Computed values

According to DFT-r2SCAN, a freestanding 1.91 nm (100) film of osmium monosilicide (OsSi) (space group Pm-3m) (13 atomic layers, both faces Si-terminated, 300 K, current along [010]) (remark: not checked against measurements; magnetic here, unlike the bulk, perhaps spuriously; functionals differ widely on its moments; another spin state competes) has a width-normalized ballistic conductance of 13.4 G₀/nm, a ballistic Landauer conductance per cross-sectional area G/A of 0.542 ×10¹⁵ S/m², a Sharvin conductance per unit area relative to the bulk value of 1.25, a σ/σ_bulk in the constant relaxation time approximation with τ = τ_bulk of 0.695 and a proportion of the ballistic conductance G_bal in the spin channel with the higher transmission of 50 %.
According to DFT-r2SCAN, a freestanding 0.62 nm (110) film of Al2Sc (space group Fd-3m) (5 atomic layers, both faces Al-terminated, 300 K, current along [001]) (remark: not checked against measurements; magnetic here, unlike the bulk, perhaps spuriously; functionals differ widely on its moments) has a width-normalized ballistic conductance of 5.09 G₀/nm, a ballistic Landauer conductance per cross-sectional area G/A of 0.632 ×10¹⁵ S/m², a Sharvin conductance per unit area relative to the bulk value of 1.18, a σ/σ_bulk in the constant relaxation time approximation with τ = τ_bulk of 1.04 and a relative contribution of the majority spin channel to the total ballistic conductance of 41 %.
At the PBEsol on rescaled r2SCAN geometries level, a freestanding 0.71 nm (001) film of Os2Al3 (space group I4/mmm) (5 atomic layers, both faces Al-terminated and cut 1.26 Å above the next Os layer, 300 K, current along [110]) (remark: not checked against measurements) shows a width-normalized ballistic conductance at ΔE_F = -0.2 eV of 7.03 G₀/nm, a width-normalized ballistic conductance at ΔE_F = -0.1 eV of 5.24 G₀/nm, a width-normalized ballistic conductance at ΔE_F = +0.1 eV of 4.05 G₀/nm and a width-normalized ballistic conductance at ΔE_F = +0.2 eV of 3.80 G₀/nm.
According to DFT-PBEsol, a free-standing 0.79 nm thick (0001) film of Co (space group P63/mmc) (4 atomic layers, with 9.6 Cl atoms/nm² adsorbed in an ordered layer on the top face, 300 K, current along [1-100]) (remark: not checked against measurements; a lower magnetic state may have been missed; the adsorbed atoms are so close that they probably repel and overlap) has a width-normalized ballistic conductance at ΔE_F = -0.2 eV of 10.2 G₀/nm, a width-normalized ballistic conductance at ΔE_F = -0.1 eV of 10.6 G₀/nm, a width-normalized ballistic conductance at ΔE_F = +0.1 eV of 12.7 G₀/nm and a width-normalized ballistic conductance at ΔE_F = +0.2 eV of 13.2 G₀/nm.
At the DFT-r2SCAN level, a freestanding 0.78 nm (10-10) film of tantalum disilicide (TaSi2) (space group P6_222) (11 atomic layers, both faces Si-terminated and cut 0.66 Å above the next Si layer, 300 K, current along [0001]) (remark: not checked against measurements) shows a width-normalized ballistic conductance of 3.20 G₀/nm, a ballistic Landauer conductance per cross-sectional area G/A of 0.317 ×10¹⁵ S/m², a Sharvin conductance per unit area relative to the bulk value of 0.949 and a σ/σ_bulk in the constant relaxation time approximation with τ = τ_bulk of 0.483.
At the PBEsol on rescaled r2SCAN geometries level, a freestanding 1.06 nm (100) film of titanium mononitride (TiN) (space group Fm-3m) (5 atomic layers, with 5.6 O atoms/nm² adsorbed in an ordered layer on the top face, 300 K, current along [011]) (remark: not checked against measurements; partly reconstructed from the ideal cut) shows a width-normalized ballistic conductance of 13.1 G₀/nm, a ballistic Landauer conductance per cross-sectional area G/A of 0.962 ×10¹⁵ S/m², a Sharvin conductance per unit area relative to the bulk value of 0.759, a σ/σ_bulk in the constant relaxation time approximation with τ = τ_bulk of 0.639 and a ballistic conductance relative to the clean film along the same crystal direction of 0.740.
At the PBEsol on rescaled r2SCAN geometries level, a freestanding 1.11 nm (001) film of nickel monosilicide (NiSi) (space group Pnma) (16 atomic layers, both faces Si-terminated and cut 0.59 Å above the next Ni layer, with 5.9 H atoms/nm² adsorbed in an ordered layer on the top face, 300 K, current along [100]) (remark: not checked against measurements) shows a width-normalized ballistic conductance of 5.32 G₀/nm, a ballistic Landauer conductance per cross-sectional area G/A of 0.371 ×10¹⁵ S/m², a Sharvin conductance per unit area relative to the bulk value of 0.567, a σ/σ_bulk in the constant relaxation time approximation with τ = τ_bulk of 0.300 and a ballistic conductance relative to the clean film along the same crystal direction of 0.853.
According to PBEsol + non-self-consistent spin-orbit coupling on rescaled r2SCAN geometries, a free-standing 3.15 nm thick (100) film of OsAl (space group Pm-3m) (21 atomic layers, both faces Al-terminated, 300 K, current along [011]) (remark: not checked against measurements) has a width-normalized ballistic conductance at ΔE_F = -0.2 eV of 47.1 G₀/nm, a width-normalized ballistic conductance at ΔE_F = -0.1 eV of 44.6 G₀/nm, a width-normalized ballistic conductance at ΔE_F = +0.1 eV of 39.2 G₀/nm and a width-normalized ballistic conductance at ΔE_F = +0.2 eV of 36.3 G₀/nm.
According to PBEsol + non-self-consistent spin-orbit coupling on rescaled r2SCAN geometries, a freestanding 1.91 nm (111) film of tantalum mononitride (TaN) (space group Fm-3m) (15 atomic layers, both faces Ta-terminated, 300 K, current along [10-1]) (remark: not checked against measurements) has a width-normalized ballistic conductance of 22.1 G₀/nm, a ballistic Landauer conductance per cross-sectional area G/A of 0.902 ×10¹⁵ S/m², a Sharvin conductance per unit area relative to the bulk value of 0.573 and a σ/σ_bulk in the constant relaxation time approximation with τ = τ_bulk of 0.371.
At the RPBE on rescaled r2SCAN geometries level, a freestanding 0.49 nm (100) film of dinickel silicide (Ni2Si) (space group Pnma) (12 atomic layers, both faces Ni-terminated and cut 0.63 Å above the next Ni layer, 300 K, current along [001]) (remark: not checked against measurements) shows a width-normalized ballistic conductance of 4.49 G₀/nm, a ballistic Landauer conductance per cross-sectional area G/A of 0.692 ×10¹⁵ S/m², a Sharvin conductance per unit area relative to the bulk value of 1.17 and a σ/σ_bulk in the constant relaxation time approximation with τ = τ_bulk of 0.864.
At the RPBE on rescaled r2SCAN geometries level, a free-standing 1.17 nm thick (10-10) film of Pt2Al3 (space group P-3m1) (10 atomic layers, both faces Al-terminated, 300 K, current along [0001]) (remark: not checked against measurements) shows a width-normalized ballistic conductance at ΔE_F = -0.2 eV of 3.34 G₀/nm, a width-normalized ballistic conductance at ΔE_F = -0.1 eV of 3.30 G₀/nm, a width-normalized ballistic conductance at ΔE_F = +0.1 eV of 3.56 G₀/nm and a width-normalized ballistic conductance at ΔE_F = +0.2 eV of 4.12 G₀/nm.
At the RPBE on rescaled r2SCAN geometries level, a freestanding 5.05 nm (110) film of rhodium aluminide (RhAl) (space group Pm-3m) (24 atomic layers, 300 K, current along [001]) (remark: not checked against measurements) shows a width-normalized ballistic conductance of 31.7 G₀/nm, a ballistic Landauer conductance per cross-sectional area G/A of 0.479 ×10¹⁵ S/m², a Sharvin conductance per unit area relative to the bulk value of 1.00 and a σ/σ_bulk in the constant relaxation time approximation with τ = τ_bulk of 0.870.
At the RPBE on rescaled r2SCAN geometries level, a freestanding 1.62 nm (10-10) film of niobium disilicide (NbSi2) (space group P6_222) (23 atomic layers, both faces Si-terminated and cut 0.66 Å above the next Si layer, 300 K, current along [1-210]) (remark: not checked against measurements) shows a width-normalized ballistic conductance at ΔE_F = -0.2 eV of 5.43 G₀/nm, a width-normalized ballistic conductance at ΔE_F = -0.1 eV of 4.75 G₀/nm, a width-normalized ballistic conductance at ΔE_F = +0.1 eV of 4.00 G₀/nm and a width-normalized ballistic conductance at ΔE_F = +0.2 eV of 4.53 G₀/nm.
At the DFT-r2SCAN level, a freestanding 1.19 nm (10-10) film of rhenium (Re) (space group P6_3/mmc) (10 atomic layers, both faces Re-terminated and cut 0.80 Å above the next layer, 300 K, current along [1-210]) (remark: not checked against measurements) shows a width-normalized ballistic conductance of 17.0 G₀/nm, a ballistic Landauer conductance per cross-sectional area G/A of 1.11 ×10¹⁵ S/m², a Sharvin conductance per unit area relative to the bulk value of 0.995 and a σ/σ_bulk in the constant relaxation time approximation with τ = τ_bulk of 0.831.
According to DFT-r2SCAN, a freestanding 1.13 nm (11-20) film of molybdenum phosphide (MoP) (space group P-6m2) (7 atomic layers, with 5.6 Cl atoms/nm² adsorbed in an ordered layer on the top face, 300 K, current along [0001]) (remark: not checked against measurements; magnetic here, unlike the bulk, perhaps spuriously; functionals differ widely on its moments; the adsorbed atoms are so close that they probably repel and overlap) has a width-normalized ballistic conductance at ΔE_F = -0.2 eV of 6.56 G₀/nm, a width-normalized ballistic conductance at ΔE_F = -0.1 eV of 6.45 G₀/nm, a width-normalized ballistic conductance at ΔE_F = +0.1 eV of 7.76 G₀/nm and a width-normalized ballistic conductance at ΔE_F = +0.2 eV of 7.11 G₀/nm.
According to DFT-r2SCAN, a freestanding 1.14 nm (110) film of titanium disilicide (TiSi2) (space group Cmcm) (20 atomic layers, both faces Si-terminated and cut 0.40 Å above the next Si layer, 300 K, current along [1-10]) (remark: not checked against measurements) has a width-normalized ballistic conductance of 3.62 G₀/nm, a ballistic Landauer conductance per cross-sectional area G/A of 0.247 ×10¹⁵ S/m², a Sharvin conductance per unit area relative to the bulk value of 1.04 and a σ/σ_bulk in the constant relaxation time approximation with τ = τ_bulk of 0.667.